Calculated properties

Si dangling bond back-bonded to three Si atoms near the HfSiO4/Si(001) interface, 0.5 Å into the Si from interface 2, the lower (001) face of Si against HfSiO4, total charge 0, reaction: Si• + H2O → Si-OH + H by r²SCAN (remark: one path at one site in one model; the released atom ends up bonded, not free; an end point may not be fully relaxed; the path dips below its start; not checked against measurements) -> initial-state energy, EIS, with the lone neutral dangling bond and H2O in the gas phase as the energy zero -0.22 eV